When C$_{4}$HN$_{7}$O$_{3}$ (space group P2$_{1}$/c, no. 14) is calculated with r2SCAN+rVV10, the b-axis electron effective mass is 5.1 m_e, the electron m* at 6° relative to the a axis is 7.0 m_e and the m$_{e}$* at 6° from the ab-plane normal is 8.5 m_e. When Sr$_{3}$Te$_{2}$S (space group I4/mmm, no. 139) is calculated with r2SCAN+rVV10, the m$_{e}$* (∥ ab) is 0.31 m_e and the electron effective mass along the c axis is 0.69 m_e. We ran r2SCAN+rVV10 on Ba4Sb2SiSe11 (space group Cmc21) and found that its b-axis electron effective mass is 0.57 m_e, its effective electron mass in the a direction is 0.64 m_e and its electron effective mass along the c axis is 0.81 m_e. We ran DFT-r2SCAN on NaBeB$_{3}$O$_{6}$ (space group Pna2$_{1}$, no. 33) and found that its electron effective mass along the c axis is 0.54 m_e, its effective electron mass in the a direction is 0.58 m_e and its b-axis electron effective mass is 0.73 m_e. When C$_{24}$H$_{22}$Mn$_{3}$N$_{28}$ (space group C2, no. 5) is calculated with r2SCAN+rVV10, the electron effective mass along the c axis is 8.3 m_e, the b-axis electron effective mass is 15 m_e and the effective mass of electrons normal to the (100) plane is 44 m_e. We ran r2SCAN+rVV10 on Rb3NpSb2Te6 (space group C2/m) and found that its effective electron mass in the a direction is 0.43 m_e, its b-axis electron effective mass is 0.44 m_e and its effective electron mass along c* is 9.7 m_e. We ran DFT-r2SCAN on Na$_{3}$Y(PO$_{4}$)$_{2}$ (space group C2/m, no. 12) and found that its electron effective mass along a direction 9° from [10$\bar{1}$] is 0.49 m_e, its electron effective mass along a direction 4° from [101] is 0.53 m_e and its b-axis electron effective mass is 0.55 m_e. We ran r2SCAN+rVV10 on Cs$_{2}$PbUS$_{4}$ (space group P2/m, no. 10) and found that its b-axis electron effective mass is 2.7 m_e and its electron effective mass along the c axis is 4.6 m_e. When Ag$_{2}$ZnSnCl$_{6}$ (space group R3, no. 146) is calculated with DFT-r2SCAN, the m$_{e}$* (∥ ab) is 1.1 m_e and the electron effective mass along the c axis is 0.70 m_e. When Mn$_{5}$FeO$_{12}$ (space group C2/m, no. 12) is calculated with r2SCAN+U+rVV10, the electron m* at 17° relative to the a axis is 1.3 m_e, the b-axis electron effective mass is 1.7 m_e and the m$_{e}$* at 17° from the ab-plane normal is 2.0 m_e. We ran r2SCAN+rVV10 on C12H16Cl2O3S (space group P-1) and found that its electron effective mass along a direction 11° from [110] is 1.8 m_e, its electron m* at 20° relative to the a axis is 3.3 m_e and its m$_{e}$* at 13° from the ab-plane normal is 7.1 m_e. We ran DFT-r2SCAN on Ag$_{2}$Cu$_{2}$TiS$_{4}$ (space group I$\bar{4}$2m, no. 121) and found that its m$_{e}$* (∥ ab) is 1.9 m_e and its electron effective mass along the c axis is 2.0 m_e. When europium molybdate (space group C2/c, no. 15) is calculated with DFT-r2SCAN, the electron mass in a direction 3° away from the perpendicular to the b–c plane is 21 m_e and the electron effective mass at 3° from the c axis is 35 m_e. When C6H10Br2HgN2S4 (space group P-1) is calculated with r2SCAN+rVV10, the m$_{e}$* at 44° from the ab-plane normal is 3.7 m_e, the m$_{e}$* at 37° from the (010) plane normal is 5.5 m_e and the electron m* at 29° relative to the a axis is 7.2 m_e. When CsAgMgS$_{2}$ (space group Cmme, no. 67) is calculated with r2SCAN+rVV10, the electron effective mass along the c axis is 0.40 m_e, the b-axis electron effective mass is 0.45 m_e and the effective electron mass in the a direction is 0.52 m_e. We ran DFT-r2SCAN on SD-Li$_{2}$PO$_{2}$N and found that its effective electron mass in the a direction is 0.57 m_e, its b-axis electron effective mass is 0.60 m_e and its electron effective mass along the c axis is 0.63 m_e. When TaS3 (space group P21/m) is calculated with r2SCAN+rVV10, the b-axis electron effective mass is 0.44 m_e, the electron mass in a direction 7° away from the perpendicular to the b–c plane is 0.76 m_e and the electron effective mass at 7° from the c axis is 1.9 m_e. When SrInPuO6 (space group P-31c) is calculated with DFT-r2SCAN, the m$_{e}$* (∥ ab) is 6.0 m_e and the electron effective mass along the c axis is 20 m_e. When HgAu$_{2}$Te$_{2}$ (space group C2/m, no. 12) is calculated with r2SCAN+rVV10, the electron m* at 12° relative to the a axis is 0.036 m_e, the b-axis electron effective mass is 1.1 m_e and the m$_{e}$* at 12° from the ab-plane normal is 1.1 m_e. We ran r2SCAN+rVV10 on CsYSe$_{2}$ (space group P6$_{3}$/mmc, no. 194) and found that its m$_{e}$* (∥ ab) is 0.48 m_e and its electron effective mass along the c axis is 0.56 m_e. We ran DFT-r2SCAN on LaWB$_{4}$ (space group Pbam, no. 55) and found that its b-axis electron effective mass is 0.43 m_e, its effective electron mass in the a direction is 0.56 m_e and its electron effective mass along the c axis is 0.64 m_e. We ran DFT-r2SCAN on lithium niobite (space group P6$_{3}$/mmc, no. 194) and found that its m$_{e}$* (∥ ab) is 2.1 m_e and its electron effective mass along the c axis is 6.8 m_e. We ran r2SCAN+rVV10 on Li$_{2}$HgPuCl$_{8}$ (space group P2/m, no. 10) and found that its electron effective mass along a direction 6° from [101] is 5.0 m_e and its electron effective mass along a direction 5° from [10$\bar{1}$] is 37 m_e. When Ce3NbO7 (space group Cmcm) is calculated with r2SCAN+U, the electron effective mass along the c axis is 0.73 m_e, the b-axis electron effective mass is 2.1 m_e and the effective electron mass in the a direction is 3.8 m_e. When Bi$_{17}$W$_{3}$O$_{33}$ (space group P1, no. 1) is calculated with r2SCAN+U, the electron effective mass along a direction 22° from [1$\bar{1}$0] is 1.3 m_e, the electron effective mass along a direction 24° from [111] is 2.3 m_e and the electron effective mass along a direction 12° from [11$\bar{1}$] is 4.5 m_e. We ran r2SCAN+U on Rb$_{2}$LiVCl$_{6}$ (space group C2/m, no. 12) and found that its b-axis electron effective mass is 9.3 m_e and its electron m* at 2° relative to the a axis is 18 m_e. When PrSbO4 (space group P21/c) is calculated with DFT-r2SCAN, the b-axis electron effective mass is 0.48 m_e, the m$_{e}$* at 4° from the ab-plane normal is 0.55 m_e and the electron m* at 4° relative to the a axis is 0.75 m_e. We ran r2SCAN+rVV10 on CsAsP₂Se₇ (space group C2) and found that its electron effective mass along a direction 10° from [101] is 0.27 m_e, its b-axis electron effective mass is 0.54 m_e and its electron effective mass at 21° from the c axis is 1.5 m_e. We ran r2SCAN+rVV10 on C$_{14}$H$_{17}$N$_{3}$O$_{2}$ (space group P$\bar{1}$, no. 2) and found that its m$_{e}$* at 10° from the ab-plane normal is 12 m_e and its m$_{e}$* at 20° from the (010) plane normal is 16 m_e. When Pb$_{3}$MgBr$_{8}$ (space group R$\bar{3}$m, no. 166) is calculated with r2SCAN+rVV10, the m$_{e}$* (∥ ab) is 0.39 m_e. We ran DFT-r2SCAN on orthorhombic yttrium molybdate (space group Pbcn, no. 60) and found that its b-axis electron effective mass is 1.3 m_e, its electron effective mass along the c axis is 1.3 m_e and its effective electron mass in the a direction is 19 m_e. When Rb$_{2}$LiAg$_{3}$F$_{12}$ (space group R$\bar{3}$, no. 148) is calculated with DFT-r2SCAN, the m$_{e}$* (∥ ab) is 32 m_e and the electron effective mass along the c axis is 10 m_e.